Simulation summary

Q: What does DFT (r2SCAN) give for RbCu2SnF8 in #2?
A: The volume per atom is 15.6 Å^3/atom.

Q: What does r²SCAN+U give for Ca6VO8 in #139?
A: The volume per atom is 13.8 Å^3/atom.

Task: estimate the DFT (r2SCAN) result for TaPd6Pt in #139.
Answer: volume per atom 15.2 Å^3/atom

Task: estimate the DFT (r2SCAN) result for ZrPdAu2 in #59.
Answer: volume per atom 17.5 Å^3/atom

Task: estimate the r²SCAN+U result for CaVP2O7 in #14.
Answer: volume per atom 11.9 Å^3/atom

Q: What does r²SCAN+rVV10 give for SrIF in P4/nmm?
A: The volume per atom is 26.4 Å^3/atom.

Task: estimate the DFT (r2SCAN) result for TiVB2 in #38.
Answer: volume per atom 9.7 Å^3/atom

Task: estimate the r²SCAN+rVV10 result for BaSr3Pt in #36.
Answer: volume per atom 46.7 Å^3/atom

Task: estimate the DFT (r2SCAN) result for LiNpF4 in #15.
Answer: volume per atom 13.4 Å^3/atom

Task: estimate the DFT (r2SCAN) result for Hf3Ti3CoTe2 in #189.
Answer: volume per atom 19.0 Å^3/atom

Q: What does r²SCAN+rVV10 give for NaPb2Cl5 in Cmcm?
A: The volume per atom is 33.1 Å^3/atom.

Q: What does DFT (r2SCAN) give for Sc4ZrAl5 in #123?
A: The volume per atom is 19.1 Å^3/atom.